MgY$_2$S$_3$, (100) slab, slab thickness ca. 8 Å, Miller indices {110} referred to the underlying cubic lattice; HSE06; calculated band gap 0.00 eV
Co$_2$Ni$_3$Cu$_2$ (#8); HSE06; density of states within about 0.4 eV of the Fermi level 0.308 states/eV per atom; largest spin moment on one atom 2.298 μB